When the Va_O–P_Si pair in alpha-quartz SiO2 (space group No. 154) (0 charge state, S = 1/2, symmetry close to C1) is calculated with DD-PBE0 on HSE06 geometries, the net spin on all the O atoms is 0.28 electrons, the net spin on all the P atoms is 0.28 electrons and the net spin on all the Si atoms is 0.44 electrons. We ran HSE on the Va_O defect in ZnO (zinc oxide) (spin-1/2 defect with charge +1 in a roughly C_3v configuration) (remark: this charge is never the stable one) and found that its net spin on all the O atoms is 0.34 electrons and its net spin on all the Zn atoms is 0.66 electrons.